| compound | symmetry | method | volume-normalised absorption cross-section of a small spherical particle in water over 400–700 nm [μm²/μm³] | volume-normalised absorption cross-section of a small spherical particle in water over 700–1350 nm [μm²/μm³] |
|---|---|---|---|---|
| Au3Pt2Pd2 | #12 | r²SCAN | 18 | 3.5 |